Crystal, Space group, System, Method, Result
molybdenum hemicarbide, Pbcn, Os interstitial, r²SCAN, Bader charge on Os -0.45 e; local magnetic moment on Os 0 Bohr magnetons; Ω_rel 17.1 Å3; closest Os-C contact 2.21 angstrom; closest Os-Mo contact 2.29 angstrom
platinum, Fm3̄m, Os on Pt's site at the top of the slip by 1/6[11-2] on (111), r²SCAN, "Q_Bader(Os), site nearest the fault plane 0.52 e; nearest-neighbor distance of Os on the site nearest the fault plane 2.736 angstrom; osmium Bader net charge away from the fault (bulk-like site) 0.53 e; nearest-neighbor distance of Os far from the fault 2.742 angstrom; relaxation volume at a bulk-like site far from the fault plane -1.4 Å3"